Simulation summary

formula, case, theory, remark, switching energy barrier [meV per 8-atom cell]
monolayer NbOCl2 in the NbOI2 structure, "biaxial strain ε = -1%, uniform polarization switching, fixed cell", DFT-PBEsol, not checked against measurements, 5.44